TiTaGeSi3 (C2) / RPBE (remark: doubtful: it includes the strain energy of another functional's geometry) / E_f -0.41 eV atom⁻¹
Cs2HI (P4/mbm, No. 127) / PET-MAD-S 1.6+D3(BJ) (machine-learned potential) / E_f -1.09 eV atom⁻¹
Hf2S (P63/mmc, No. 194) / PBE / E_f -1.03 eV atom⁻¹
HfTi2Nb2C2N3 (Imm2, No. 44) / PBE (remark: doubtful: it includes the strain energy of another functional's geometry) / E_f -1.18 eV atom⁻¹
Cs2Au2I5Br (Fmm2, No. 42) / SevenNet-l3i5 (machine-learned potential) / E_f -0.86 eV atom⁻¹
InGaAlN3 (Cm, No. 8) / PBEsol (remark: doubtful: it includes the strain energy of another functional's geometry) / E_f -0.60 eV atom⁻¹
Hf3Nb2C2N3 (Imm2, No. 44) / PBEsol / E_f -1.37 eV atom⁻¹
δ′-NbN (P63/mmc, No. 194) / PBEsol (remark: doubtful: it includes the strain energy of another functional's geometry) / E_f -1.40 eV atom⁻¹; vs experiment: NbN (ε, hexagonal, P63/mmc): formation enthalpy -236.6 kJ/mol
defect chalcopyrite CdGa2Se4 / PBE / E_f -0.63 eV atom⁻¹
CrGe2Se3 (Immm, No. 71) / SCAN (remark: doubtful: it includes the strain energy of another functional's geometry) / E_f -0.32 eV atom⁻¹
KBiS2 (R-3m, No. 166) / PET-OMat-S (machine-learned potential) / E_f -0.80 eV atom⁻¹
TiCrSe2 (P-3m1) / PBEsol / E_f -0.71 eV atom⁻¹
Ta3Nb4W (Pmmm) / PET-OMat-S (machine-learned potential) / E_f 0.01 eV atom⁻¹
MoWP2O10 (P4mm) / PBEsol / E_f -2.15 eV atom⁻¹
TaCr4NbC6 (Pmmm, No. 47) / LDA (remark: doubtful: it includes the strain energy of another functional's geometry) / E_f -0.09 eV atom⁻¹
MgIn3 (I4/mmm, No. 139) / r2SCAN / E_f -0.06 eV atom⁻¹